Simulation summary

rhombohedral manganese orthotitanate (R3m, rhombohedral) by r2SCAN+U → net spin moment 0.00 μB/atom [observed: Mn2TiO4 (β, Fd-3m): saturation moment per atom 0.071 μB]
tetragonal Al₃Li₈As (I4̄m2, tetragonal) by GGA-PBE → average volume per atom 15.7 A^3/atom
orthorhombic GaLi₇Si₂ (Amm2, orthorhombic) by derived from the RPA on formation and cohesion (on PBEsol's orbitals) → RPA-calculated energy of formation per atom of lithium -0.39 eV
rhombohedral Zn₁₄Au₃Na₂ (R3̄m, rhombohedral) by r²SCAN → ρ 8.28 g/cc, formation energy ΔEcp relative to the most competing phases 23 meV atom⁻¹, cohesive energy per atom 1.87 eV/atom, total DOS at the Fermi energy 0.26 per eV per atom
tetragonal BaZnO₄H₄ (P4bm, tetragonal) by r2SCAN+rVV10 → average volume per atom 11.1 A^3/atom
LiAu2 (Pnma) by r²SCAN → formation energy per atom -0.36 eV/atom
orthorhombic lead bromide iodide (Pnma, orthorhombic) by r2SCAN+rVV10 → net spin moment 0.00 μB/atom
LuHCl2 (P63/mmc) by HSE06 → formation energy per atom -1.86 eV/atom